Computed values

monoclinic VSn2TaSe8 (vanadium tin tantalum selenide) [P2/m, monoclinic] / r2SCAN+D3(BJ) / unit-cell parameter a: 6.655 Å / b lattice parameter: 3.639 Å / c lattice constant: 12.02 Å / density: 6.283 g/cm³ / mean nearest-neighbor separation: 2.593 Å / ∠(a, c) of the conventional cell: 90.01 degrees
tetragonal Ti4Rh3Co intermetallic [P4/mmm, tetragonal], vanadium-on-Ti substitution (13-fold site), substitution level 1/16 / DFT (r2SCAN) / unit-cell parameter a: 2.965 Å / c lattice constant: 13.03 Å / mean dopant–neighbour distance over the 13 closest atoms: 2.751 Å / per-atom volume change ΔV/V0: -0.417 %
trigonal Sn4Zr2S5ClSe6 [P3m1, trigonal], middle pair / r2SCAN+D3(BJ) / unit-cell parameter a: 7.501 Å / c lattice constant: 18.30 Å / closest separation of the Cl atom pair: 6.168 Å
orthorhombic Ba2As (barium arsenide) [Pnma, orthorhombic], Ge_As, substitution level 1/8 / DFT (r2SCAN) / unit-cell parameter a: 8.223 Å / b lattice parameter: 5.065 Å / c lattice constant: 10.75 Å / mean dopant–neighbour distance over the 9 closest atoms: 3.546 Å / per-atom volume change ΔV/V0: 0.878 %
Mn2AlB2 MAB phase [Cmmm], W substituting for Mn, 1 in 10 / DFT-PBEsol / unit-cell parameter a: 2.889 Å / b lattice parameter: 11.06 Å / c lattice constant: 2.853 Å / mean dopant–neighbour distance over the 6 closest atoms: 2.222 Å / per-atom volume change ΔV/V0: 3.255 %
monoclinic Pb4Hf3TiO12 (lead hafnium titanium oxide) [Pm, monoclinic] / hybrid DFT (HSE06) / unit-cell parameter a: 4.182 Å / b lattice parameter: 11.53 Å / c lattice constant: 5.796 Å
tetragonal InGa2AlSb4 (indium gallium aluminum antimonide) [P-4m2, tetragonal], Cd_In, substitution level 1/4 / DFT (r2SCAN) / unit-cell parameter a: 4.393 Å / c lattice constant: 12.61 Å / mean dopant–neighbour distance over the 4 closest atoms: 2.784 Å / per-atom volume change ΔV/V0: -0.338 %
trigonal TiRhAs (titanium rhodium arsenide) [P31m, trigonal] / DFT (r2SCAN) / unit-cell parameter a: 6.469 Å / c lattice constant: 3.728 Å
orthorhombic Ti2TaCo8Al intermetallic [Pmm2, orthorhombic], Nb_Ti (next to 2 Al, 12 Co and 2 Ti), substitution level 1/4 / DFT (r2SCAN) (remark: doubtful) / unit-cell parameter a: 4.717 Å / b lattice parameter: 4.724 Å / c lattice constant: 6.682 Å / mean dopant–neighbour distance over the 16 closest atoms: 2.804 Å / per-atom volume change ΔV/V0: 0.414 %
orthorhombic W2VSnS8 (tungsten vanadium tin sulfide) [Imm2, orthorhombic] / r2SCAN+D3(BJ) / unit-cell parameter a: 3.266 Å / b lattice parameter: 24.45 Å / c lattice constant: 5.697 Å / density: 5.795 g/cm³ / mean nearest-neighbor separation: 2.418 Å / average distance between W and its 6 nearest neighbours: 2.429 Å
Ru4IrCo5 [P3m1], Cu substituting for Co (site 1 of 5), 5% Cu / DFT-PBEsol / unit-cell parameter a: 2.630 Å / c lattice constant: 20.36 Å / mean dopant–neighbour distance over the 12 closest atoms: 2.573 Å / per-atom volume change ΔV/V0: 0.266 %
monoclinic Ga2Al5N7 (gallium aluminum nitride) [C2/m, monoclinic], O_N (next to 5 Al and 1 Ga), O doping level: 14.3% / DFT (r2SCAN) / unit-cell parameter a: 9.412 Å / b lattice parameter: 4.057 Å / c lattice constant: 6.646 Å / mean dopant–neighbour distance over the 6 closest atoms: 2.150 Å / per-atom volume change ΔV/V0: 4.861 %
HfMoCN [P31m] / DFT (r2SCAN) / unit-cell parameter a: 5.292 Å / c lattice constant: 5.900 Å
SrScCuSSe2 [Cmcm] / DFT (r2SCAN) / unit-cell parameter a: 3.939 Å / b lattice parameter: 13.29 Å / c lattice constant: 9.926 Å / density: 4.934 g/cm³ / mean nearest-neighbor separation: 2.527 Å / shortest interatomic distance d_min: 2.329 Å
tetragonal Rb2N3I [P4/mbm, tetragonal], As_N (5-fold site), substitution level 1/12 / hybrid DFT (HSE06) / unit-cell parameter a: 6.491 Å / c lattice constant: 8.354 Å / average distance from the dopant site to its nearest neighbor: 1.749 Å / per-atom volume change ΔV/V0: 7.056 %
trigonal NbGe2 (niobium germanide) [P3212, trigonal], Bi_Ge, substitution level 1/18 / DFT (r2SCAN) / unit-cell parameter a: 5.027 Å / c lattice constant: 6.826 Å / mean dopant–neighbour distance over the 10 closest atoms: 2.903 Å / per-atom volume change ΔV/V0: 2.688 %
AgPbAsS3 [P21/c], I substituting for S (3-fold site), 1 in 12 / DFT (r2SCAN) / unit-cell parameter a: 6.101 Å / b lattice parameter: 12.54 Å / c lattice constant: 7.700 Å / mean dopant–neighbour distance over the 3 closest atoms: 3.063 Å / per-atom volume change ΔV/V0: 3.656 %
Y2PtIn [P4/mmm] / DFT (r2SCAN) / unit-cell parameter a: 3.519 Å / c lattice constant: 7.729 Å / density: 8.462 g/cm³ / mean nearest-neighbor separation: 3.083 Å / shortest interatomic distance d_min: 3.011 Å
MoCuAl4 [I4/mmm], Cd substituting for Al, 1 in 16 / DFT (r2SCAN) / unit-cell parameter a: 6.211 Å / c lattice constant: 5.534 Å / mean dopant–neighbour distance over the 10 closest atoms: 2.884 Å / per-atom volume change ΔV/V0: 1.562 %
rhombohedral YbCo3 intermetallic [R-3m, rhombohedral], Ru_Co (site 2 of 3), Ru doping level: 11.1% / DFT-PBEsol (remark: doubtful) / unit-cell parameter a: 4.908 Å / per-atom volume change ΔV/V0: 2.124 %
orthorhombic TaV2Ge6 (tantalum vanadium germanide) [C222, orthorhombic], Zr_V, substitution level 1/8 / DFT (r2SCAN) / unit-cell parameter a: 4.897 Å / b lattice parameter: 8.437 Å / c lattice constant: 6.668 Å / mean dopant–neighbour distance over the 10 closest atoms: 2.804 Å / per-atom volume change ΔV/V0: 1.958 %
rhombohedral Li2ReO3 (lithium rhenium oxide) [R-3c, rhombohedral], Nb_Re, substitution level 1/8 / DFT (r2SCAN) / unit-cell parameter a: 4.988 Å / c lattice constant: 14.87 Å / mean dopant–neighbour distance over the 6 closest atoms: 2.016 Å / per-atom volume change ΔV/V0: 0.357 %
Hf2PtGe2 [C2/m] / DFT (r2SCAN) / unit-cell parameter a: 10.01 Å / b lattice parameter: 4.038 Å / c lattice constant: 9.834 Å / density: 13.09 g/cm³ / mean nearest-neighbor separation: 2.581 Å / ∠(a, c) of the conventional cell: 117.1 degrees
tetragonal Co4InSe8 (cobalt indium selenide) [I-4m2, tetragonal] / DFT (r2SCAN) / unit-cell parameter a: 7.236 Å / c lattice constant: 10.23 Å
A15 Mo3Sn [Pm-3n], W substituting for Sn, 1 in 8 / DFT (r2SCAN) / unit-cell parameter a: 5.089 Å / mean dopant–neighbour distance over the 12 closest atoms: 2.804 Å / per-atom volume change ΔV/V0: -0.264 %
trigonal NbTa2CN2 [P3m1, trigonal], O_N (next to 6 Ta), substitution level 1/8 / DFT (r2SCAN) / unit-cell parameter a: 2.973 Å / c lattice constant: 8.646 Å / mean dopant–neighbour distance over the 6 closest atoms: 2.276 Å / per-atom volume change ΔV/V0: 0.173 %
CdI2-type SiS2 [P-3m1, trigonal], Mg_Si, Mg doping level: 4.17% / r2SCAN+rVV10 / unit-cell parameter a: 3.287 Å / c lattice constant: 5.901 Å / mean dopant–neighbour distance over the 6 closest atoms: 2.495 Å / per-atom volume change ΔV/V0: 0.505 %
trigonal Sc2HfN3 (scandium hafnium nitride) [P-3m1, trigonal], C_N (next to 3 Hf and 3 Sc), substitution level 1/12 / DFT (r2SCAN) / unit-cell parameter a: 3.195 Å / c lattice constant: 7.831 Å / mean dopant–neighbour distance over the 6 closest atoms: 2.261 Å / per-atom volume change ΔV/V0: 0.904 %
monoclinic Hg2PCl2 [C2/m, monoclinic], C_P, substitution level 1/6 / DFT (r2SCAN) / unit-cell parameter a: 8.696 Å / b lattice parameter: 7.857 Å / c lattice constant: 7.663 Å / mean dopant–neighbour distance over the 4 closest atoms: 2.079 Å / per-atom volume change ΔV/V0: -3.297 %
TaCoSi [Pnma], Al substituting for Si, 1 in 8 / DFT (r2SCAN) / unit-cell parameter a: 6.200 Å / b lattice parameter: 3.646 Å / c lattice constant: 6.981 Å / mean dopant–neighbour distance over the 9 closest atoms: 2.519 Å / per-atom volume change ΔV/V0: 0.885 %
tetragonal AgHg2GaTe4 (silver mercury gallium telluride) [I-42m, tetragonal], Cu_Hg, substitution level 1/8 / DFT (r2SCAN) / unit-cell parameter a: 6.384 Å / c lattice constant: 12.65 Å / mean dopant–neighbour distance over the 4 closest atoms: 2.582 Å / per-atom volume change ΔV/V0: -2.461 %
tetragonal CrNi5 intermetallic [P4/mmm, tetragonal] / DFT (r2SCAN) / unit-cell parameter a: 2.451 Å / c lattice constant: 10.61 Å / density: 9.002 g/cm³ / mean nearest-neighbor separation: 2.450 Å / shortest interatomic distance d_min: 2.449 Å